B2PSb in #160, +1% strain applied along the [11-20] axis by DFT (PBEsol) -> energy relative to the unstrained cell 1.166 meV/atom, uniaxial stress, positive in tension 2.534 GPa
YZrSn4 in #216 by DFT-LDA -> energy of formation 0.0 eV/atom
zinc-blende InP by r2SCAN meta-GGA -> lattice constant a 5.907 Å, density 4.699 g/cm³, mean distance to the nearest neighbour 2.558 Å, shortest distance from In to another atom 2.558 Å; vs measured: a = 5.86 Å (cubic), density 4.78 g/cm³ (single crystal, 298 K)
LiLaS2 in #166 by HSE06 hybrid DFT -> energy of formation -2.0 eV/atom
In5Al2As4P3 in #160 by HISS+SOC -> computed smallest direct gap 1.261 eV
Nb2Zn in #140 by PET-OMat-S (machine-learned potential) -> lowest optical phonon at the zone centre (negative if imaginary) 83.77 cm⁻¹
Al2AsSb in R-3m by HSE06 hybrid DFT -> density of states within about 0.2 eV of the Fermi level 0.295 states/eV per atom, mean Fermi velocity 10.03 10⁵ m/s
CaPbSO6 in #149 by r2SCAN meta-GGA -> energy of formation -1.4 eV/atom
WCuNi2 in #119, fixed WPtNi2 cell by EAM (force field) (remark: without LO-TO splitting) -> top optical phonon 242 cm-1
K2Li2TiSe4 in C222 by r²SCAN+D3(BJ)+SOC -> volume 26 Å³/atom
NbNi in #129 by DFT (PBEsol) -> density of states within about 0.4 eV of the Fermi level 0.724 states/eV per atom
CuAl3As2Te2 in #115 by SevenNet-l3i5 (machine-learned potential) -> volume 26 Å³/atom
chalcopyrite AgAlS2 by AM05 -> static permittivity 8
LaTi2PdAu in #107 by DFT (PBEsol) -> energy of formation -0.4 eV/atom
FeBiO4 in #65 by HSE06 hybrid DFT -> net moment 0.8 μB/atom
NaAlSe2O8 in #12 by DFT (PBEsol) (remark: doubtful) -> hole mass (harmonic mean over directions) 1.943 m_e